First-principles data

conversion of adsorbed Ru(acac)3 into adsorbed Ru(CH3C(O)CHC(CH2)O)(acac)2 plus adsorbed H on Ru(0001) covered beforehand with 3.1 C2H5 per nm², 1.59 nm² cell, acac: acetylacetonate by optB88-vdW//rev-vdW-DF2 (remark: the same calculation in rev-vdW-DF2 missed its lab check on clean surfaces' barriers; any barrier to entering the layer is left out) → E_TS − E(gas-phase reactant) -2.35 eV